formula & system & theory & remark & ω$_{soft}$ (E ∥ a) [cm-1] & soft-mode frequency (E ∥ b) [cm-1] & wavenumber of the soft transverse optical phonon polarised along c [cm-1] & proportion of the ionic dielectric response along a arising from the soft phonon & soft-mode share of the b-axis lattice permittivity & c-axis soft-mode contribution normalized to the c-axis ionic dielectric constant \\
\hline
TiO$_{2}$ in the rutile structure & (110) film at -1% biaxial strain, space group Imma, the ideal rutile cell's axes a ≤ b & r2SCAN+rVV10 & this method missed its lab check; r2SCAN+rVV10 missed a lab check of how strain shifts anatase's soft mode; undoped rutile TiO2 comes out much too soft & 97 & 97 & 98 & 0.17 & 0.17 & 0.31 \\